First-principles data

At the r2SCAN+rVV10 level, an inhibitor layer of iodoethane (bound by EtI → C2H4* + I* + ½ H2) on bare (110) face of tungsten (0.7 molecules per nm² in a 1.48 nm² surface cell) (remark: the first product reacted further) shows a ⟨d(C–W)⟩ for bonds to the surface of 2.37 Å, a mean Bader charge of the largest adsorbed fragment of a molecule of -0.89 e and a difference in cell dipole moment, inhibited minus uninhibited surface (positive if its positive end points outward) of 0.46 e Å.